DFT results

| Compound | Space group | System | Method | Remark | Result |
|---|---|---|---|---|---|
| Ti3TaRu2 | P4/mmm | neutral Ta-on-Ru antisite, 24-atom cell | r2SCAN+SOC | - | D(E) averaged from about 0.4 eV below to about 0.4 eV above EF 0.783 states/eV per atom |
| Ti2Ni2Ag | P4/mbm | Nb_Ti, 1 of 12 replaced | GGA-PBEsol | - | D(E) averaged from about 0.4 eV below to about 0.4 eV above EF 0.857 states/eV per atom |
| Sc6ZnBi2 | P-62m | Zn_Bi^{0}, 27 atoms per supercell | LDA | - | D(E) averaged from about 0.4 eV below to about 0.4 eV above EF 1.459 states/eV per atom |
| ScNiZn3 | Pm-3m | - | r²SCAN | - | D(E) averaged from about 0.4 eV below to about 0.4 eV above EF 0.523 states/eV per atom |
| LaFe3Ge2 | P6_3/mmc | - | r²SCAN | - | D(E) averaged from about 0.4 eV below to about 0.4 eV above EF 0.626 states/eV per atom; spin polarization ratio near the Fermi energy -26.89 %; largest atomic spin magnetic moment 2.848 Bohr magnetons |
| LaCr2Si2C | P4/mmm | - | rVV10 | - | D(E) averaged from about 0.4 eV below to about 0.4 eV above EF 0.732 states/eV per atom |
| RhSn2 | I4/mcm | Ag_Rh, 1 of 8 replaced | r2SCAN+SOC | - | D(E) averaged from about 0.4 eV below to about 0.4 eV above EF 0.365 states/eV per atom |
| Ru2CoAl3 | P-3m1 | Ag_Ru, 1 of 12 replaced | vdW-DF2 | - | D(E) averaged from about 0.4 eV below to about 0.4 eV above EF 0.579 states/eV per atom |
| pyrochlore Mn2Sb2O7 | - | Sb_Mn^{0}, 44 atoms per supercell | OFR2 | not the ground state | D(E) averaged from about 0.4 eV below to about 0.4 eV above EF 0.052 states/eV per atom; spin polarization ratio near the Fermi energy -5.50 %; total spin magnetic moment of the cell 34.92 Bohr magnetons; largest atomic spin magnetic moment 4.565 Bohr magnetons |
| CoCuAl | P21/m | neutral Co vacancy, 24-atom cell | r²SCAN | - | D(E) averaged from about 0.4 eV below to about 0.4 eV above EF 0.454 states/eV per atom; spin polarization ratio near the Fermi energy -43.08 %; total spin magnetic moment of the cell 11.58 Bohr magnetons; largest atomic spin magnetic moment 1.831 Bohr magnetons |
| NbMoSe2Te2 | P-6m2 | Mo_Te^{0}, 24 atoms per supercell | rev-vdW-DF2 | - | D(E) averaged from about 0.4 eV below to about 0.4 eV above EF 0.569 states/eV per atom |
| WAs | Cmcm | - | TPSS | - | D(E) averaged from about 0.4 eV below to about 0.4 eV above EF 0.559 states/eV per atom |
| C14 Be2W | P6_3/mmc | Zr_W, 1 of 12 replaced | GGA-PBEsol | - | D(E) averaged from about 0.4 eV below to about 0.4 eV above EF 0.302 states/eV per atom |
| W3CrB4 | P1 | C_B (site 4 of 4), 1 of 16 replaced | GGA-PBEsol | - | D(E) averaged from about 0.4 eV below to about 0.4 eV above EF 0.451 states/eV per atom |
| W2S3 | P2_1/m | - | GFN1-xTB (tight binding) | - | D(E) averaged from about 0.4 eV below to about 0.4 eV above EF 0.314 states/eV per atom |
| CrTiVSe4 | P1 | - | TASK | - | D(E) averaged from about 0.4 eV below to about 0.4 eV above EF 0.400 states/eV per atom; spin polarization ratio near the Fermi energy 99.86 %; largest atomic spin magnetic moment 3.639 Bohr magnetons |